First-principles data

Q: What does DFT-HSE06 give for a freestanding sheet of Sc2Sb2SeS3Te2 (remark: doubtful)?
A: The CBM depth below vacuum is 4.57 eV.

Q: What does DFT-PBEsol give for a freestanding sheet of Sn3Ge5S4Se4 (biaxial in-plane strain ε = +1%) (remark: doubtful)?
A: The CBM depth below vacuum is 4.00 eV.

Task: estimate the PW91 result for a freestanding sheet of PtSnS2Se2 (biaxial in-plane strain ε = +0.8%).
Answer: CBM depth below vacuum 4.67 eV

Task: estimate the DFT-PBEsol result for a freestanding sheet of Pt3SeS5 (biaxial in-plane strain ε = +2.25%) (remark: doubtful).
Answer: CBM depth below vacuum 4.78 eV

Task: estimate the LAK result for a freestanding sheet of MoTe2 (molybdenum ditelluride) (biaxial in-plane strain ε = +1%).
Answer: CBM depth below vacuum 3.94 eV

Task: estimate the DFT-PBE result for a freestanding sheet of InSe (indium monoselenide) (εyy = +1.6%, other strain components zero, y in-plane and ⊥ shortest lattice vector).
Answer: CBM depth below vacuum 4.68 eV

Q: What does DFT-PBE give for a freestanding sheet of PtTiS2Te2 (lattice parameters set to ZrPtS2Te2 values) (remark: doubtful)?
A: The CBM depth below vacuum is 4.59 eV.

Q: What does DFT-HSE06 give for a freestanding sheet of GeSSe (uniaxial ΔL/L0 = -2.4% along the in-plane direction orthogonal to a shortest lattice vector) (remark: doubtful)?
A: The CBM depth below vacuum is 5.59 eV.

Q: What does HSE06@PBE give for a freestanding sheet of SnGeBi4Te8 (uniaxial ΔL/L0 = +0.75% along the in-plane direction orthogonal to a shortest lattice vector)?
A: The CBM depth below vacuum is 4.22 eV.

Task: estimate the revTPSS result for a freestanding sheet of GeSb2Se4 (remark: doubtful).
Answer: CBM depth below vacuum 5.39 eV

Q: What does DFT-r2SCAN give for a freestanding sheet of HfSSe (remark: doubtful)?
A: The CBM depth below vacuum is 4.93 eV.

Task: estimate the DFT (LDA) result for a freestanding sheet of SnZrS4 (biaxial in-plane strain ε = -0.5%).
Answer: CBM depth below vacuum 6.57 eV

Task: estimate the r2SCAN+rVV10 result for a sheet of ScTeCl.
Answer: CBM depth below vacuum 4.97 eV

Q: What does DFT-PBE give for a freestanding sheet of PtSnS3Se (remark: doubtful)?
A: The CBM depth below vacuum is 4.95 eV.

Q: What does DFT-PBE give for a freestanding sheet of Bi4S3Te3 (uniaxial ΔL/L0 = +1% along the in-plane direction orthogonal to a shortest lattice vector) (remark: doubtful)?
A: The CBM depth below vacuum is 4.31 eV.

Q: What does HSE06@PBE give for a sheet of W2SSe3 (remark: doubtful)?
A: The CBM depth below vacuum is 3.18 eV.